First-principles data

PBEsol gives half-Heusler ZrPdGe (remark: without LO-TO splitting) a highest phonon wavenumber at q = 0 (without LO–TO splitting) of 219 cm-1.

PBEsol gives NbRh2Al3 [P4/mmm, No. 123] an average volume per atom of 14 Å^3/atom.

PET-OMat-S (machine-learned potential) predicts that a neutral Al vacancy (site 5 of 6) in GaAl6N3P4 [R3m] (42-atom cell, from the pure elements) has a formation energy E_f of 3.0 eV.

r2SCAN predicts that SrMgPt2Sn [I-4m2, No. 119] has an electronic density of states near the Fermi level (within about 0.4 eV) of 0.445 states/eV per atom.

r²SCAN+D3(BJ) gives a neutral missing gallium atom (site 1 of 6) in Ga6P3As2Sb [Pm, No. 6] (24 atoms/cell) a largest local magnetic moment (spin contribution) of 0.237 μB.

r2SCAN predicts that a neutral missing sulfur atom (next to 1 Bi and 2 Sb) in a sheet of Bi2Sb2S3Te3 (20 atoms/cell) has an ionisation energy of 4.9 eV.

r²SCAN+SOC gives substitutional iodine on the selenium site (5-fold site) in KZrSe2F [P21/m, No. 11] (1 of 16 replaced) an energy of substitution of 0.4 eV.

r2SCAN predicts that NbTa7Mo [Imm2, No. 44] has an electronic density of states near the Fermi level (within about 0.4 eV) of 1.160 states/eV per atom and a ΔE_mix vs. I4/mmm NbMo8 and I4/mmm NbTa8 of -40.83 meV atom⁻¹.

LDA gives a thin (001)-oriented layer of Mg2Pd4Sn3 (~9 Å thick ({0001} of the parent hexagonal lattice)) an electronic density of states near the Fermi level (within about 0.2 eV) of 0.660 states/eV per atom.

PBE0 gives the neutral gold self-interstitial in Cs2AuMnBr6 [I4/mmm, No. 139] (30 atoms/cell) a theoretical maximum bandgap in the neighbourhood of the Fermi energy of 1.613 eV, a theoretical energy gap between occupied and unoccupied states of 0.000 eV, a net magnetic moment of the simulation cell (spin only) of 13 μB and a largest local magnetic moment (spin contribution) of 4.444 μB.

r²SCAN+rVV10 predicts that AgCuAl4(11-20) [P3m1, No. 156] (8.5 Å thick film) has a specific surface energy of 1.3 J m⁻².

PET-OMat-S+D3(BJ) (machine-learned potential) predicts that substitutional aluminum on the tin site (site 1 of 2) in Zr2TiSn2Se10 [P3m1, No. 156] (1 of 6 replaced) has an energy of substitution of -0.6 eV.